Within HSE06+SOC, n-type carriers in AuGa5Te8 (space group C2) is found to have a largest ratio of power factor to scattering time at 300 K of 3.1 ×10¹⁰ W/(m K² s), a largest ratio of power factor to scattering time at 600 K of 10 ×10¹⁰ W/(m K² s) and a largest ratio of power factor to scattering time at 900 K of 19 ×10¹⁰ W/(m K² s).
N-type carriers in rock-salt yttrium monobismuthide (space group Fm-3m) was studied in r2SCAN+SOC (remark: The undoped crystal's own electrons and holes change the coefficient by 10 μV/K or more up to 10²¹ per cm³ at 300 K, up to 10²¹ at 600 K and up to 10²¹ at 900 K, and the second set's often at heavier doping and lower temperature too. Those values hang on the overlap, and on giving electrons and holes the same relaxation time. r2SCAN can close a real gap. HSE06 gives these bands no gap), where its largest ratio of power factor to scattering time at 300 K equals 1.2 ×10¹⁰ W/(m K² s), its largest ratio of power factor to scattering time at 600 K equals 4.7 ×10¹⁰ W/(m K² s) and its largest ratio of power factor to scattering time at 900 K equals 10 ×10¹⁰ W/(m K² s).
Within r2SCAN+SOC, n-type carriers in cobalt arsenide sulfide (space group Pmn2_1) (remark: The undoped crystal's own electrons and holes change the coefficient by 10 μV/K or more up to 10¹⁹ per cm³ at 300 K, up to 10²⁰ at 600 K and up to 10²⁰ at 900 K, and the second set's often at heavier doping and lower temperature too. Those values, of which some even have their sign reversed, hang on the gap, and on giving electrons and holes the same relaxation time. r2SCAN usually makes a gap too narrow. HSE06 gives these bands a gap of 0.78 eV) is found to have a largest ratio of power factor to scattering time at 300 K of 8.4 ×10¹⁰ W/(m K² s), a largest ratio of power factor to scattering time at 600 K of 31 ×10¹⁰ W/(m K² s) and a largest ratio of power factor to scattering time at 900 K of 61 ×10¹⁰ W/(m K² s).
Within r2SCAN+SOC, electrons in SrAg2GeS4 (space group I222) (remark: The undoped crystal's own electrons and holes change the coefficient by 10 μV/K or more up to 10¹⁸ per cm³ at 900 K, and the second set's often at heavier doping and lower temperature too. Those values hang on the gap, and on giving electrons and holes the same relaxation time. r2SCAN usually makes a gap too narrow. HSE06 gives these bands a gap of 1.41 eV) is found to have a maximum S²σ/τ at 300 K for abs(S) ≥ 100 μV/K of 2.4 ×10¹⁰ W/(m K² s), a maximum S²σ/τ at 600 K for abs(S) ≥ 100 μV/K of 12 ×10¹⁰ W/(m K² s) and a maximum S²σ/τ at 900 K for abs(S) ≥ 100 μV/K of 28 ×10¹⁰ W/(m K² s).
Within HSE06+SOC, p-type carriers in CaSeO4·2H2O (space group C2/c) (remark: The holes are so heavy that they may hop rather than move in bands, which the calculation assumes) is found to have a largest ratio of power factor to scattering time at 300 K of 11 ×10¹⁰ W/(m K² s), a largest ratio of power factor to scattering time at 600 K of 11 ×10¹⁰ W/(m K² s) and a largest ratio of power factor to scattering time at 900 K of 11 ×10¹⁰ W/(m K² s).
P-type carriers in L-antimony(III) oxide fluoride (space group Pnma) was studied in r2SCAN+SOC, where its largest ratio of power factor to scattering time at 300 K equals 6.5 ×10¹⁰ W/(m K² s), its largest ratio of power factor to scattering time at 600 K equals 16 ×10¹⁰ W/(m K² s) and its largest ratio of power factor to scattering time at 900 K equals 27 ×10¹⁰ W/(m K² s).
Within HSE06+SOC, p-type carriers in ordered CdSe0.5S0.5 (space group P-4m2) is found to have a maximum S²σ/τ at 300 K for abs(S) ≥ 100 μV/K of 7.7 ×10¹⁰ W/(m K² s).
P-type carriers in SnIrS (space group P2_1/c) was studied in r2SCAN+SOC (remark: The undoped crystal's own electrons and holes change the coefficient by 10 μV/K or more up to 10¹⁹ per cm³ at 600 K and up to 10¹⁹ at 900 K, and the second set's often at heavier doping and lower temperature too. Those values hang on the gap, and on giving electrons and holes the same relaxation time. r2SCAN usually makes a gap too narrow. HSE06 gives these bands a gap of 0.70 eV), where its largest ratio of power factor to scattering time at 300 K equals 3.5 ×10¹⁰ W/(m K² s), its largest ratio of power factor to scattering time at 600 K equals 11 ×10¹⁰ W/(m K² s) and its largest ratio of power factor to scattering time at 900 K equals 20 ×10¹⁰ W/(m K² s).
Holes in tetragonal KN3 (space group I4/mcm) was studied in HSE06+SOC, where its largest ratio of power factor to scattering time at 300 K equals 9.2 ×10¹⁰ W/(m K² s), its largest ratio of power factor to scattering time at 600 K equals 24 ×10¹⁰ W/(m K² s) and its largest ratio of power factor to scattering time at 900 K equals 33 ×10¹⁰ W/(m K² s).
N-type carriers in half-Heusler LiGaSi was studied in HSE06+SOC, where its largest ratio of power factor to scattering time at 300 K equals 12 ×10¹⁰ W/(m K² s), its largest ratio of power factor to scattering time at 600 K equals 46 ×10¹⁰ W/(m K² s) and its largest ratio of power factor to scattering time at 900 K equals 110 ×10¹⁰ W/(m K² s).
Within r2SCAN+SOC, p-type carriers in AgCuIn2S4 (space group I-4) (remark: The undoped crystal's own electrons and holes change the coefficient by 10 μV/K or more up to 10¹⁹ per cm³ at 600 K and up to 10¹⁹ at 900 K, and the second set's often at heavier doping and lower temperature too. Those values, of which some even have their sign reversed, hang on the gap, and on giving electrons and holes the same relaxation time. r2SCAN usually makes a gap too narrow. HSE06 gives these bands a gap of 1.26 eV) is found to have a largest ratio of power factor to scattering time at 300 K of 15 ×10¹⁰ W/(m K² s), a largest ratio of power factor to scattering time at 600 K of 38 ×10¹⁰ W/(m K² s) and a largest ratio of power factor to scattering time at 900 K of 52 ×10¹⁰ W/(m K² s).
N-type carriers in PbZnF6 (space group R-3) was studied in HSE06+SOC, where its largest ratio of power factor to scattering time at 300 K equals 3.3 ×10¹⁰ W/(m K² s), its largest ratio of power factor to scattering time at 600 K equals 9.0 ×10¹⁰ W/(m K² s) and its largest ratio of power factor to scattering time at 900 K equals 16 ×10¹⁰ W/(m K² s).
Within HSE06+SOC, holes in ZnAl2TeSe3 (space group P1) is found to have a largest ratio of power factor to scattering time at 300 K of 16 ×10¹⁰ W/(m K² s), a largest ratio of power factor to scattering time at 600 K of 35 ×10¹⁰ W/(m K² s) and a largest ratio of power factor to scattering time at 900 K of 47 ×10¹⁰ W/(m K² s).
Within HSE06+SOC, electrons in Hg2GeSiP4 (space group I-4) is found to have a largest ratio of power factor to scattering time at 300 K of 5.0 ×10¹⁰ W/(m K² s), a largest ratio of power factor to scattering time at 600 K of 23 ×10¹⁰ W/(m K² s) and a largest ratio of power factor to scattering time at 900 K of 51 ×10¹⁰ W/(m K² s).
Within r2SCAN+SOC, holes in ZnBeSe2 (space group P-4m2) is found to have a maximum S²σ/τ at 300 K for abs(S) ≥ 100 μV/K of 6.5 ×10¹⁰ W/(m K² s) and a maximum S²σ/τ at 600 K for abs(S) ≥ 100 μV/K of 25 ×10¹⁰ W/(m K² s).
P-type carriers in Ruddlesden–Popper Nd2Ti2O5S2 was studied in DFT-HSE06, where its largest ratio of power factor to scattering time at 300 K equals 11 ×10¹⁰ W/(m K² s), its largest ratio of power factor to scattering time at 600 K equals 23 ×10¹⁰ W/(m K² s) and its largest ratio of power factor to scattering time at 900 K equals 43 ×10¹⁰ W/(m K² s).